First-principles data

LDA (SIESTA, on a learned potential's structure, basis: double-ζ polarised, mesh ang: 28, transmission mesh ang: 130) gives a Σ11(113) grain boundary in Cu with S in hole 1 an area-specific resistance (ASR) of 1.041 fΩ m².
r²SCAN (CP2K, on a learned potential's structure) gives a (112̄4) ruthenium grain boundary with the atom at its small-volume site removed an area-specific resistance (ASR) of 0.767 fΩ m².
LDA (CP2K, on a learned potential's structure, grid ry: 600, mesh ang: 28, transmission mesh ang: 130) predicts that Cu Σ3(110) twist GB with O_i at site 1 has an area-specific resistance (ASR) of 0.609 fΩ m².
LDA (SIESTA, unrelaxed, basis: single-ζ polarised, mesh ang: 24, reach ang: 9, transmission mesh ang: 90) predicts that the Σ7(123) Mo bicrystal interface has an area-specific resistance (ASR) of 0.693 fΩ m².
LDA (SIESTA, on a learned potential's structure, single-ζ) gives the Ru (101̄3) grain boundary with substitutional O at the tight site an area-specific resistance (ASR) of 0.568 fΩ m².
r²SCAN (our DFT code, on a learned potential's structure, transmission mesh ang: 130) gives a (10-11) grain boundary in Ru with C in hole 1 an area-specific resistance (ASR) of 0.621 fΩ m².
LDA (SIESTA, on a learned potential's structure, basis: double-ζ polarised, mesh ang: 28, transmission mesh ang: 130) predicts that the Σ17(530) Mo GB with O_i at site 1 has an area-specific resistance (ASR) of 0.872 fΩ m².
LDA (SIESTA, unrelaxed, basis: single-ζ polarised, mesh ang: 28, transmission mesh ang: 130) predicts that a Σ3 coincidence site lattice (CSL) boundary on the (112) plane of Cu has an area-specific resistance (ASR) of 0.1 fΩ m².
LDA (SIESTA, on a learned potential's structure, single-ζ) gives a Σ3(111) grain boundary in Cu, second form, with C for its roomy atom and its tight atom taken out, in a 5-fold cell an area-specific resistance (ASR) of 0.455 fΩ m².
r²SCAN (CP2K, on a learned potential's structure, mesh ang: 42, transmission mesh ang: 260) predicts that a Σ7(123) grain boundary in Mo with S in hole 1 has an area-specific resistance (ASR) of 1.000 fΩ m².
LDA (CP2K, on a learned potential's structure) gives a Σ19 grain boundary on the (331) plane of iridium with carbon in interstitial hole 1 an area-specific resistance (ASR) of 0.802 fΩ m².